{"formula": "TiRuO3", "sg": "R-3", "xc": "MACE-MPA-0 (machine-learned potential)", "remark": "doubtful: it relaxed to a cell whose proportions differ from the given one's by over 8%", "lowest zone-center optical phonon frequency (negative if imaginary) [cm^-1]": 118.0}
{"formula": "TiSnO4", "sg": "I41/amd", "case": "in the unit cell of HfSnO4", "xc": "HSE06+BSE", "n_BSE(589 nm)": 2.239}